{"compound": "Ag3Al", "space_group": "Pm-3m", "method": "MS-PBEl", "mean density of states in a window of roughly ±0.2 eV centred on E_F [states/eV per atom]": 0.292, "mean Fermi velocity ⟨v_F⟩ [10⁵ m/s]": 11.91}
{"compound": "ZrPtS3Te", "space_group": "P3m1", "system": "on the lattice of ZrHfS3Te", "method": "rVV10", "mean density of states in a window of roughly ±0.2 eV centred on E_F [states/eV per atom]": 0.265}
{"compound": "orthorhombic WRh2", "space_group": "No. 63", "method": "mBEEF", "mean density of states in a window of roughly ±0.2 eV centred on E_F [states/eV per atom]": 0.600}
{"compound": "InGaPSb", "space_group": "R3m", "method": "GGA-PBEsol", "mean density of states in a window of roughly ±0.2 eV centred on E_F [states/eV per atom]": 0.150, "mean Fermi velocity ⟨v_F⟩ [10⁵ m/s]": 3.895}